Calculated properties

[r²SCAN] rhombohedral Mg3Ti5C2O4 in R-3m: total magnetic moment per atom = 0.00 μ_B/atom
[r²SCAN] YThB2N2 in Pmma: total magnetic moment per atom = 0.00 μ_B/atom
[r2SCAN+rVV10] Ba2AlH7 in C2/c: total magnetic moment per atom = 0.00 μ_B/atom
[r²SCAN] hexagonal magnesium hafnium aluminum boride (Mg4HfAl3B4) in P-6m2: total magnetic moment per atom = 0.00 μ_B/atom
[r2SCAN+rVV10] monoclinic K2TiS2F2 in C2/m: total magnetic moment per atom = 0.00 μ_B/atom
[r2SCAN+rVV10] rhombohedral KCl2F in R3m: total magnetic moment per atom = 0.00 μ_B/atom
[r²SCAN] β-Hf2O(PO4)2: total magnetic moment per atom = 0.00 μ_B/atom
[optB86b-vdW] BiInS3 in R3m: total magnetic moment per atom = 0.00 μ_B/atom
[r²SCAN] rhombohedral Th2CN in R-3m: total magnetic moment per atom = 0.00 μ_B/atom
[r²SCAN] YbIn2Te3 in I4/mmm (remark: the magnetic order is undecided): total magnetic moment per atom = 0.04 μ_B/atom
[r²SCAN] hexagonal Zr-Nb-Al-Sn compound Zr3Nb2AlSn3 in P63/mcm: total magnetic moment per atom = 0.00 μ_B/atom
[r²SCAN] orthorhombic copper gold sulfide (CuAuS) in Cmme: total magnetic moment per atom = 0.00 μ_B/atom
[r2SCAN+rVV10] monoclinic KSbTe2 in C2/c: total magnetic moment per atom = 0.00 μ_B/atom
[r²SCAN] orthorhombic titanium palladium germanide (TiPdGe) in Pnma: total magnetic moment per atom = 0.00 μ_B/atom
[r²SCAN] cubic lithium tungsten oxide (LiWO3) in Pm-3m: total magnetic moment per atom = 0.00 μ_B/atom
[r2SCAN+rVV10] RaSrSb in Pnma: total magnetic moment per atom = 0.33 μ_B/atom